Simulation summary

At the RPBE//r²SCAN+rVV10 level, the reaction F* + H* → HF(g) (recombinative desorption) at neighbouring atoms of two dimers in one row (Si-F and Ge-H) on otherwise bare Si(001)-2×1 (2.36 nm² cell) (remark: r2SCAN+rVV10 missed its lab check on barriers; the reference surface relaxed to a lower form) shows an energy barrier of 2.20 eV, a reverse activation barrier E_a,r with respect to the adsorbed products of 0.27 eV and an overall barrier height including desorption, max(E_j − E_i) over all states i and later states j of 2.20 eV.
According to DFT-r2SCAN, In on Ga's site next to a vacancy of Ga in wurtzite GaN (space group P63mc) (net spin 2 μB at charge -1 and 1 μB at charge -2, in a metastable form at charge -2) (remark: from an extrapolated curve; such barriers missed their lab check, and real ones can be far lower) has a hole capture barrier E_b (classical, CCD, initial charge state q = -2) of 1.05 eV.
According to r²SCAN+rVV10, the reaction Hf-O + H2 → Hf-H + H-O of one molecule with one Hf-O bond in amorphous HfAl2O5 (at one 2.11 Å bond picked as typical, with the attacked Hf bonded to 8 O, and the leaving O to 2 Al and 1 Hf at angles of 106° and 113° to the bond) (remark: this method missed its lab check on reaction energies; a learned potential made the glass; other bonds change too; the search is unsure in glasses with a metal; the attacked bond doesn't fully break) has a reaction Gibbs energy at 25 °C and 1 bar partial pressure of each gas of 2.52 eV, a reaction Gibbs energy at 400 °C and 1 bar partial pressure of each gas of 3.05 eV and a reaction Gibbs energy at 900 °C and 1 bar partial pressure of each gas of 3.77 eV.
At the DFT-HSE06 level, a pair made of a Ti-on-Ga substitution and a F-on-O substitution in β-gallium oxide (charge +1, spin 1/2, on the O site with 3 Ga at a mean 1.91 Å and the Ga site with 6 O at a mean 2.00 Å, about C1 symmetry, nucleus: Ga with 4 O at 1.83 to 1.86 Å, 3.34 Å from the atom with the most spin) shows a spin density integrated over the atom's Voronoi cell of 0.003 electrons, a s-projected spin magnetization within the atom's PAW sphere of 0.002 electrons and a PAW-sphere p spin population of the atom of 0.002 electrons.
At the DD-r²SCAN level, a pair made of H at an interstitial site and a Ca-on-Al substitution in AlN (aluminum nitride) (net spin 1 μB at charge -1 and 0 μB at charge -2) (remark: one charge is never the lowest (negative U); the pair isn't bound at some charges; from an extrapolated curve; such barriers missed their lab check, and real ones can be far lower) shows a hole capture barrier E_b (classical, CCD, initial charge state q = -2) of 1.62 eV.
At the r²SCAN-D4/SMD//B3LYP-D4 level, the SiF3(SiH2CH3) + H2O2 reaction yielding SiF3(OSiH2CH3) + H2O in water (undissociated molecules at 1 mol/L in pure water, no explicit solvent) (remark: checked against only a few measurements) shows a reaction Gibbs energy Δ_rG at 25 °C of -539.0 kJ mol⁻¹.
At the DD-PBE0 on r²SCAN geometries level, an interstitial Ir atom in porous organosilicate glass (SiCOH) with two methyls per three Si atoms (mean over cells' lowest sites) (remark: not checked against measurements; the glass is a bond-switching model; this method may prefer other sites) shows a (+2/+1) level relative to the valence band maximum of 2.38 eV.
According to DFT-r2SCAN, Os in solid solution in NiAl (nickel monoaluminide) (space group Pm-3m, no. 221) (rich limits set by the pure elements or spontaneous vacancies, ignoring other compounds) (remark: this method missed its lab check) has an equilibrium activation energy for diffusion by the Ni vacancy mechanism, relative to its most stable site (Ni-rich limit) of 4.98 eV and an Al-rich equilibrium activation enthalpy of diffusion via V_Ni, with its most stable site as the zero of energy of 3.92 eV.